With PBEsol, we obtain for LuGaCl6 (C2) an electron band mass of 1.06 m_0.
Calculations on rhombohedral InGa5BP7 (R3m) with AK13 (remark: doubtful: the gap is so narrow that the bands may be inverted) yield an electron band mass of 0.24 m_0.